DFT results

1. Zn3SnO2F6 (space group P2/m): r²SCAN+rVV10 density 5.50 g/cm³, energy above competing phases 23 meV/atom, cohesive energy 4.06 eV/atom